Calculated properties

The point defect N_C in Ti₂TlC MAX phase (1 out of 8) was studied in PET-OMat-S (machine-learned potential), where its substitutional energy equals -1.71 eV.
Within PET-OMAD-S (machine-learned potential), Ag substituting for Pt (next to 4 Al and 8 Pt) in ScPt6Al (P4/mmm) (1 in 24) is found to have a substitutional energy of 0.75 eV.
The point defect Al_Sn (site 1 of 3) in ordered Sn₀.₃₇₅Ge₀.₆₂₅ (Pmm2) (1 out of 12) was studied in DFT-r2SCAN, where its substitutional energy equals -0.09 eV.
The point defect Hf_Zr (site 4 of 4) in Zr₄VCN₄ (Cm) (1 out of 12) was studied in optB88-vdW (remark: doubtful: it includes the strain energy of another functional's geometry), where its substitutional energy equals 0.09 eV.
Br substituting for Cl in Cu2Te2O5Cl2 (P-4) (1 in 8) was studied in DFT-PBEsol (remark: not the ground state), where its substitutional energy equals 0.25 eV.
The point defect P_Te (2-fold site) in Al₅Sb₃Te₃ (Pm) (1 out of 9) was studied in DFT-HSE06 (remark: doubtful: it includes the strain energy of another functional's geometry), where its substitutional energy equals 1.40 eV.
Within DFT (LDA), Ag substituting for Cu in Zr3NiCu2Al3 (P31m) (1 in 6) (remark: doubtful: it includes the strain energy of another functional's geometry) is found to have a substitutional energy of 0.56 eV.
Within DFT-HSE06, the point defect La_Lu in lutetium thallium carbide Lu₃TlC (Pm3̄m) (1 out of 24) is found to have a substitutional energy of 0.91 eV.
Within DFT-PBEsol, Zr substituting for Ti in LiNbO3-type MgTiO3 (R3c) (1 in 8) is found to have a substitutional energy of -0.59 eV.
Within PET-OMat-S (machine-learned potential), the point defect Bi_Mg in magnesium lead selenide MgPbSe₂ (R3m) (1 out of 7) is found to have a substitutional energy of 1.97 eV.
Within DFT-PBEsol, Ga substituting for Al (next to 6 Al and 6 Ta) in TiTa5Al2C4 (P3m1) (1 in 8) is found to have a substitutional energy of 0.02 eV.
The point defect Cd_Al in Y-Ru-Al-Sn compound YRu₃AlSn (P6̄m2) (1 out of 6) was studied in DFT-r2SCAN, where its substitutional energy equals 2.11 eV.
Ca substituting for Mg in MgRuIrGe (F-43m) (1 in 8) was studied in optB88-vdW (remark: doubtful: it includes the strain energy of another functional's geometry), where its substitutional energy equals 0.57 eV.
Within DFT-HSE06, the point defect Ga_Si in hafnium rhodium zinc silicide HfRh₄Zn₂Si (P4/mmm) (1 out of 4) is found to have a substitutional energy of -0.05 eV.
Within DFT (LDA), the point defect S_P (site 2 of 3) in Al₆AsP₅ (Cm) (1 out of 15) (remark: doubtful: it includes the strain energy of another functional's geometry) is found to have a substitutional energy of -0.12 eV.
Cl substituting for S in CsAu3S2 (P-3m1) (1 in 12) was studied in DFT (LDA) (remark: doubtful: it includes the strain energy of another functional's geometry), where its substitutional energy equals 0.97 eV.
The point defect As_Se (4-fold site) in chromium titanium selenide Cr₄TiSe₈ (P3̄m1) (1 out of 16) was studied in rMS-RPBEl (remark: doubtful: it includes the strain energy of another functional's geometry), where its substitutional energy equals 1.14 eV.
Within PET-OMat-S (machine-learned potential), Al substituting for Ga in VFe6Ga (P4/mmm) (1 in 4) is found to have a substitutional energy of -0.46 eV.
Within PET-OMat-S (machine-learned potential), P substituting for S (site 3 of 3) in a sheet of Pt2S3Se (1 in 18) is found to have a substitutional energy of 0.69 eV.
Within vdW-DF-C09, the point defect Bi_Sn in GeSi₃C₃Sn (Pm) (1 out of 4) (remark: doubtful: it includes the strain energy of another functional's geometry) is found to have a substitutional energy of 1.36 eV.
Within DFT-r2SCAN, Sb substituting for P (3-fold site) in MgP2 (Cmce) (1 in 48) is found to have a substitutional energy of 1.01 eV.
Within r2SCAN+D3(BJ), Rh substituting for Cu (site 1 of 2) in kesterite Cu2ZnGeS4 (I-4) (1 in 10) is found to have a substitutional energy of 1.69 eV.
The point defect Se_As in InGa₄P₃As₂ (I4̄m2) (1 out of 6) was studied in SevenNet-l3i5 (machine-learned potential), where its substitutional energy equals -0.38 eV.
Hf substituting for Y (13-fold site) in Y6Co2Zn (Immm) (1 in 24) was studied in DFT-HSE06, where its substitutional energy equals 0.31 eV.
The point defect Hf_Zr in half-Heusler ZrPdGe (1 out of 8) was studied in DFT-HSE06 (remark: doubtful: it includes the strain energy of another functional's geometry), where its substitutional energy equals 0.22 eV.
The point defect S_Te (site 1 of 4) in Cd₆HgSe₃Te₄ (Imm2) (1 out of 8) was studied in DFT-r2SCAN, where its substitutional energy equals -0.45 eV.
Within SCAN+rVV10, the point defect W_Sc in CsCl-type ScCo (1 out of 16) (remark: doubtful: it includes the strain energy of another functional's geometry) is found to have a substitutional energy of 0.52 eV.
Within SevenNet-l3i5 (machine-learned potential), the point defect Si_Ge in K₃H₂GeNO₃ (P1̄) (1 out of 4) is found to have a substitutional energy of -3.12 eV.
Within DFT-PBEsol, S substituting for O (next to 2 Ge and 1 Si) in GeSiO4 (Cmmm) (1 in 32) is found to have a substitutional energy of 6.05 eV.
The point defect Se_P (next to 1 B) in GaBPSb (Cm) (1 out of 6) was studied in DFT-HSE06 (remark: doubtful: it includes the strain energy of another functional's geometry), where its substitutional energy equals 1.23 eV.
The point defect Al_Si in molybdenum iridium silicide MoIrSi (Pnma) (1 out of 8) was studied in DFT-HSE06, where its substitutional energy equals 0.81 eV.
Within rVV10, the point defect Te_Se (site 1 of 2) in 4H(b)-tantalum(IV) selenide (1 out of 24) is found to have a substitutional energy of 0.78 eV.